(101) face of α-cristobalite (SiO₂) bearing 4.9 silicon–hydrogen bonds per square nanometer, aniline adsorbed, 1.63 nm² cell, gas at 10 Pa
functional: transition-state theory on ωB97M-V//r2SCAN+rVV10
remark: not checked against measurements
log10 of the equilibrium fractional coverage by the intact molecule, ignoring reactions (250 °C): -8.4